the Cs₂GeBr₆(111) surface in Fm3̄m (thickness t = 12.3 Å) was studied in PBEsol, where its electron affinity equals 5.01 eV.
Within PBEsol, the GaCoMn(110) surface in I4mm (thickness t = 6.3 Å) is found to have a density of states within about 0.2 eV of the Fermi level of 0.813 states/eV per atom, a spin polarisation near the Fermi level of 24.10 % and a largest spin moment on one atom of 3.203 μB.